According to r2SCAN on HSE06 geometries, Nb on Zr's site next to Y on Zr's site in monoclinic ZrO2 [P21/c] (charge +1, spin 1/2, about C1 symmetry, nucleus: Nb with 7 O at 1.89 to 2.28 Å, part of the defect, 3.69 Å from the atom with the most spin) has an atomic spin population (Voronoi partitioning) of -0.003 electrons. At the r2SCAN on HSE06 geometries level, a La–F defect pair (La_Hf–F_O) in HfSiO4 (hafnium(IV) silicate) [I41/amd] (charge -1, spin 1/2, about Cs symmetry, nucleus: Hf with 7 O at 2.07 to 2.22 Å and 1 F at 2.37 Å, 3.31 Å from the atom with the most spin) (remark: this charge is never the stable one) shows an atomic spin population (Voronoi partitioning) of 0.018 electrons. At the hybrid DFT (HSE06) level, a S–Pt defect pair (S_Si–Pt_Si) in Si (elemental silicon) (charge +1, spin 1/2, about C1 symmetry, nucleus: Si with 4 Si at 2.35 to 2.37 Å, 3.86 Å from the atom with the most spin, mean of 2 alike) shows an atomic spin population (Voronoi partitioning) of 0.043 electrons, a s-orbital spin population in the atom's PAW sphere of 0.004 electrons, a p-orbital spin population in the atom's PAW sphere of 0.013 electrons and a d-orbital spin population in the atom's PAW sphere of 0.002 electrons. At the DD-PBE0 on HSE06 geometries level, Ag at a substitutional site (Ag_Ge) in Ge (germanium) (at the measured lattice, charge -2, spin 1/2, about Cs symmetry, nucleus: Ge with 3 Ge at 2.41 to 2.45 Å and 1 Ag at 2.43 Å, 3.95 Å from the atom with the most spin, mean of 2 alike) (remark: probably depends on the cell's size; sensitive to the k-mesh) shows an atomic spin population (Voronoi partitioning) of 0.050 electrons. At the r2SCAN on HSE06 geometries level, a H–La defect pair (H_i–La_Hf) in HfO2 (hafnium(IV) oxide) [Pca21] (charge -1, spin 1/2, about C1 symmetry, nucleus: Hf with 7 O at 2.02 to 2.26 Å, 4.28 Å from the atom with the most spin) (remark: this charge is never the stable one; the electron may be partly the host's own) shows an atomic spin population (Voronoi partitioning) of 0.007 electrons. At the hybrid DFT (HSE06) level, Pd on Si's site in zinc-blende SiGe [F-43m] (an ordered alloy, charge +1, spin 1/2, about C3v symmetry, nucleus: Ge with 4 Si at 2.40 to 2.41 Å, 7.96 Å from the atom with the most spin, mean of 3 alike) (remark: sensitive to the k-mesh) shows an atomic spin population (Voronoi partitioning) of 0.012 electrons, a s-orbital spin population in the atom's PAW sphere of 0.001 electrons, a p-orbital spin population in the atom's PAW sphere of 0.007 electrons and a d-orbital spin population in the atom's PAW sphere of 0.001 electrons. According to PBEsol on HSE06 geometries, Be on Ga's site next to Si on Ga's site in β-Ga2O3 [C2/m] (charge +1, spin 1/2, on the Ga site with 4 O at a mean 1.84 Å and the Ga site with 4 O at a mean 1.84 Å, about Cs symmetry, nucleus: Si with 4 O at 1.64 to 1.65 Å, part of the defect, 3.22 Å from the atom with the most spin) has an atomic spin population (Voronoi partitioning) of -0.001 electrons. According to hybrid DFT (HSE06), a W–La defect pair (W_Hf–La_Zr) in HfZrO4 (hafnium zirconate) [Pc] (polar orthorhombic phase, Hf and Zr in alternate (001) planes, charge -1, spin 1, about C1 symmetry, nucleus: La with 8 O at 2.24 to 2.90 Å, part of the defect, 3.76 Å from the atom with the most spin) has an atomic spin population (Voronoi partitioning) of 0.005 electrons, a d-orbital spin population in the atom's PAW sphere of 0.003 electrons and a f-projected spin magnetization within the atom's PAW sphere of 0.001 electrons. At the DD-PBE0 on HSE06 geometries level, Re on the Sn site in tetragonal rutile tin dioxide (charge +2, spin 1/2, about D2h symmetry, nucleus: Sn with 6 O at 2.04 to 2.17 Å, 3.76 Å from the atom with the most spin, mean of 4 alike) shows an atomic spin population (Voronoi partitioning) of 0.003 electrons. According to hybrid DFT (HSE06), a F–C defect pair (F_C–C_Si) in 4H-carborundum (4H polytype, charge +2, spin 1/2, on the hexagonal site of Si and the quasi-cubic site of C, about Cs symmetry, nucleus: Si with 4 C at 1.88 to 1.93 Å, 3.03 Å from the atom with the most spin, mean of 2 alike) has an atomic spin population (Voronoi partitioning) of 0.017 electrons, a s-orbital spin population in the atom's PAW sphere of 0.003 electrons, a p-orbital spin population in the atom's PAW sphere of 0.004 electrons and a d-orbital spin population in the atom's PAW sphere of 0.002 electrons. According to DD-PBE0 on HSE06 geometries, P on Si's site next to P on Si's site in Si2N2O [Cmc21] (charge -1, spin 1/2, about C1 symmetry, nucleus: Si with 1 O at 1.63 Å and 3 N at 1.70 to 1.74 Å, 3.8 Å from the atom with the most spin) (remark: this charge is never the stable one) has an atomic spin population (Voronoi partitioning) of 0.001 electrons. According to DD-PBE0 on HSE06 geometries, a vacancy–Zr defect pair (Vac_O–Zr_La) in hexagonal lanthanum sesquioxide [P-3m1] (charge -2, spin 3/2, on the O site with 4 La at a mean 2.39 Å, about C3v symmetry, nucleus: La with 6 O at 2.39 to 2.99 Å, with the most spin, mean of 3 alike) has an atomic spin population (Voronoi partitioning) of 0.450 electrons. At the DD-PBE0 on HSE06 geometries level, a Hf–C defect pair (Hf_Si–C_Si) in beta-trisilicon tetranitride (charge -1, spin 1/2, about Cs symmetry, nucleus: Hf with 5 N at 2.01 to 2.30 Å, part of the defect, 2.97 Å from the atom with the most spin) shows an atomic spin population (Voronoi partitioning) of 0.032 electrons. At the hybrid DFT (HSE06) level, a vacancy–As defect pair (Vac_Ga–As_Ga) in GaAs (gallium monoarsenide) (charge 0, spin 1/2, about C1 symmetry, nucleus: As with 3 Ga at 2.42 to 2.45 Å, 3.66 Å from the atom with the most spin) (remark: probably depends on the cell's size) shows an atomic spin population (Voronoi partitioning) of 0.040 electrons, a s-orbital spin population in the atom's PAW sphere of 0.004 electrons, a p-orbital spin population in the atom's PAW sphere of 0.020 electrons and a d-orbital spin population in the atom's PAW sphere of 0.001 electrons. At the hybrid DFT (HSE06) level, a Ga–Ga defect pair (Ga_In–Ga_In) in bixbyite diindium trioxide (charge +1, spin 1/2, on the In site with 6 O at a mean 2.18 Å and the In site with 6 O at a mean 2.19 Å, about C1 symmetry, nucleus: In with 6 O at 2.13 to 2.27 Å, 4.78 Å from the atom with the most spin) shows an atomic spin population (Voronoi partitioning) of 0.000 electrons, a s-orbital spin population in the atom's PAW sphere of -0.001 electrons and a d-orbital spin population in the atom's PAW sphere of 0.002 electrons. According to PBEsol on HSE06 geometries, Co on Al's site in wurtzite AlN [P63mc] (charge +1, spin 5/2, about C3v symmetry, nucleus: Co with 4 N at 1.90 Å, part of the defect and with the most spin) has an atomic spin population (Voronoi partitioning) of 2.913 electrons. According to PBEsol on HSE06 geometries, Ag on Zn's site next to interstitial H in wurtzite ZnO [P63mc] (charge +1, spin 1/2, about Cs symmetry, nucleus: Ag with 3 O at 2.02 to 2.17 Å and 1 H at 2.05 Å, part of the defect and with the most spin) (remark: sensitive to the k-mesh) has an atomic spin population (Voronoi partitioning) of 0.283 electrons. At the DD-PBE0 on HSE06 geometries level, a substitutional Ge impurity at the P site (Ge_P) in InP (indium monophosphide) (charge 0, spin 1/2, about C1 symmetry, nucleus: In with 3 P at 2.56 to 2.57 Å and 1 Ge at 2.57 Å, 2.57 Å from the atom with the most spin) (remark: sensitive to the k-mesh) shows an atomic spin population (Voronoi partitioning) of 0.000 electrons. At the r2SCAN on HSE06 geometries level, a Sn–Mg defect pair (Sn_C–Mg_C) in C (carbon) [Fd-3m] (charge +1, spin 1/2, about Cs symmetry, nucleus: C with 4 C at 1.52 to 1.55 Å, 4.76 Å from the atom with the most spin, mean of 2 alike) shows an atomic spin population (Voronoi partitioning) of 0.013 electrons. According to DD-PBE0 on HSE06 geometries, a Mn–Li defect pair (Mn_Ga–Li_Ga) in GaN (gallium mononitride) (charge +1, spin 1/2, about Cs symmetry, nucleus: Mn with 4 N at 1.72 to 1.83 Å, part of the defect and with the most spin) (remark: the ground state is unsure; may not be the lowest state of this charge; may be spin-contaminated) has an atomic spin population (Voronoi partitioning) of 2.043 electrons. According to PBEsol on HSE06 geometries, an Y–F defect pair (Y_Al–F_O) in alpha-aluminum(III) oxide [R-3c] (charge 0, spin 1/2, about C1 symmetry, nucleus: Y with 6 O at 2.08 to 2.97 Å and 1 F at 2.12 Å, part of the defect and with the most spin) (remark: this charge is never the stable one) has an atomic spin population (Voronoi partitioning) of 0.291 electrons. According to DD-PBE0 on HSE06 geometries, a F–F defect pair (F_O–F_O) in rutile titanium(IV) oxide [P42/mnm] (charge +1, spin 1/2, about C1 symmetry, nucleus: Ti with 6 O at 1.86 to 2.03 Å, 2.87 Å from the atom with the most spin) (remark: this charge is never the stable one) has an atomic spin population (Voronoi partitioning) of 0.105 electrons.